Calculated properties

AcGaGe (No. 119)
functional: DFT-r2SCAN
ρ: 7.97 g/cm³
energy above the convex hull of competing phases: 19 meV/atom
cohesive energy: 4.18 eV atom⁻¹
total DOS at the Fermi energy: 0.32 per eV per atom

CaRh2Si2(001) surface (No. 139), terminated at a different atomic plane
functional: r2SCAN+rVV10
work function Φ: 2.52 eV

Mg-doped GaP (1×10¹⁴ cm⁻³) under +0.6% strain
functional: VASP (r2SCAN)
impurity ionization energy: 44.4 meV
RMS radius: 2.50 nm

cubic SrHfO3 (No. 221)
functional: DFT-HSE06
calculated VBM–CBM gap: 5.36 eV
expt.: band gap 6.1 eV (cubic perovskite)

Hf(HPO3)2 (No. 164)
functional: DD-r2SCANH with spin-orbit coupling
calculated VBM–CBM gap: 8.73 eV

Sn center in Al44Ga4N48
functional: VASP (PBEsol, Makov-Payne)
depth of the (+/−) charge transition level: 0.533 eV
U (correlation energy): -0.217 eV

OV⁰ in 3C-SiC at (+0.8, +0.8, 0)% strain
functional: ΔSCF r2SCAN with Berry-phase dipoles
Stark dipole moment along z: -0.671 D

HfO2: the (−111) surface of monoclinic HfO2 with 4 H added and 1 O removed, structure 858d87
functional: DFT-r2SCAN
energy referenced to the starting point: -0.81 eV

RbBaInTe3(010) surface (No. 63)
functional: r2SCAN+rVV10
surface energy σ: 0.20 J/m^2

Cs2PdAs2 (Cmcm)
functional: DFT-HSE06
calculated lowest direct bandgap: 1.78 eV

Th2COF2(001) surface (No. 10)
functional: r2SCAN+rVV10
ionisation energy IE at the slab's level of DFT: 3.24 eV
electron affinity (EA) from the exchange-correlation functional used for the slab: 1.49 eV

Ba2Pa6OsIr (No. 225)
functional: the learned potential PET-MAD, at its own relaxed structure and not DFT's
volume after relaxation with a machine learning potential: 31.53 Å^3/atom
ML-potential energy of formation for structures optimised with the same potential: 0.096 eV atom⁻¹
ML-potential decomposition energy (negative if stable, all structures relaxed with the same potential): 657 meV/atom